DFT results

formula; symmetry; functional; remark; net magnetic moment μ [μB/atom]
LiGeO2F; C2/m, #12; r2SCAN+rVV10; -; 0.0
ZrVN; P4/nmm, #129; DFT (r2SCAN); -; 0.0
FrLuO2; R-3m; r2SCAN+rVV10; -; 0.0
Tm2OS2; P21/c, #14; r2SCAN+rVV10; 4f moments left out; 0.0
Al3NbO4(PO4)2; P-1, #2; DFT (r2SCAN); -; 0.0
Li7AsO2; Fd-3m, #227; DFT (r2SCAN); -; 0.0
ordered BiTeO3I0.5Br0.5; P21/c, #14; hybrid DFT (HSE06); -; 0.0
CuHgZn2InS5; P1, #1; DFT (r2SCAN); -; 0.0
Ta8W; I4/mmm, #139; r2SCAN+rVV10; -; 0.0
TaAu12; Im-3; DFT (r2SCAN); -; 0.0
CaCuSb; P63/mmc, #194; DFT (r2SCAN); -; 0.0
CsBaCa2SnSb; P4/nmm, #129; r2SCAN+rVV10; -; 0.0